When C6H7Br2NO [#14] is calculated with r2SCAN+rVV10, the 2p orbital population per C atom (occupied states) is 2.6, the normalized first moment of the occupied C 2p projected density of states about the VBM is -4.55 eV, the 1s orbital population per H atom (occupied states) is 0.6, the normalized first moment of the occupied H 1s projected density of states about the VBM is -5.08 eV, the 2p orbital population per O atom (occupied states) is 4.7 and the normalized first moment of the occupied O 2p projected density of states about the VBM is -3.64 eV.
When Ti3NbC2P2 [#156] is calculated with r2SCAN meta-GGA, the 3d orbital population per Ti atom (occupied states) is 2.8, the band center ε_3d − EF of occupied Ti states is -2.67 eV, the 4d orbital population per Nb atom (occupied states) is 4.1, the 2p orbital population per C atom (occupied states) is 3.3, the band center ε_2p − EF of occupied C states is -3.45 eV and the 3p orbital population per P atom (occupied states) is 3.7.